Simulation summary

cubic C in Fd-3m, stretched along [111] with all other stress components relaxed to a constant 2 GPa hydrostatic tension, stress and strain in excess of their hydrostatic values by r²SCAN => interatomic distance for the most elongated C–C neighbor pair under 0% tensile strain 1.543 angstrom, interatomic distance for the most elongated C–C neighbor pair under 1% tensile strain 1.558 angstrom, interatomic distance for the most elongated C–C neighbor pair under 2.5% tensile strain 1.582 angstrom, interatomic distance for the most elongated C–C neighbor pair under 5% tensile strain 1.625 angstrom, interatomic distance for the most elongated C–C neighbor pair under 7.5% tensile strain 1.674 angstrom, interatomic distance for the most elongated C–C neighbor pair under 10% tensile strain 1.729 angstrom